formula  system  functional  remark  reactant adsorption energy (negative if bound) [eV]  energy of reaction ΔEr (reactants and products both separated) [eV]  reaction energy from separated reactants to separated products at the most favorable site found [eV]  ΔE (separated reactants → adsorbed products, before desorption) [eV]  desorption energy E_des of the gaseous product [eV]
α-cristobalite SiO₂(101) at a hydroxyl coverage of 4.9 nm⁻² (one OH per silanol Si)  reaction O-SnBr3* + NH3 → O-SnBr2(NH2)* + HBr (co-reactant's ligand exchange; following O-H* + SnBr4 → O-SnBr3* + HBr; the grafted Sn is bonded to one O of the surface), 1.63 nm² cell  r2SCAN+rVV10  not checked against measurements  -1.29  0.71  0.63  0.22  0.49